Calculated properties

We ran r2SCAN + transition-state theory with a kT/h prefactor on a vacant O site near the interface of SiO₂ on both polar faces of Al₀.₂₅Ga₀.₇₅N (5.9 Å into the amorphous SiO2 from interface 1, the metal face, (0001), of Al0.25Ga0.75N against SiO2, total charge 0, reaction: among the atoms of Si-Si + H2, a step that breaks H-H and forms Si-H and Si-H) (remark: one path at one site in one model; a more direct path may be much lower; may include a change elsewhere in the stack; not checked against measurements) and found that its log10 of the reverse-reaction rate per second with zero-point vibrational energy correction, 125 °C is -41.8 and its log10 of the reverse-reaction rate per second with zero-point vibrational energy correction, 400 °C is -19.2. When a silicon dangling bond back-bonded to three oxygen atoms near the interface of SiO₂ with Si₀.₅Ge₀.₅(001) coherently strained to Si (3.6 Å into the amorphous SiO2 from interface 2, total charge 0, reaction: Si• + H2S → Si-SH + H) is calculated with HISS + transition-state theory with a kT/h prefactor (remark: one path at one site in one model; not checked against measurements), the log10 of the reverse-reaction rate per second with zero-point vibrational energy correction, 125 °C is 10.6 and the log10 of the reverse-reaction rate per second with zero-point vibrational energy correction, 400 °C is 11.8.